DFT results

| formula | space group | system | functional | remark | Fermi-contact hyperfine coupling a for silicon-29 [MHz] | anisotropic ²⁹Si hyperfine constant b (A∥ = a + 2b) [MHz] |
|---|---|---|---|---|---|---|
| diamond cubic Si | Fd-3m | Ag on Si's site, charge -2, spin 1/2, about C1 symmetry, nucleus: Si with 4 Si at 2.36 to 2.37 Å, 7.64 Å from the atom with the most spin | PBEsol on HSE06 geometries | the isotropic part lacks core polarization | -34.2 | -2.62 |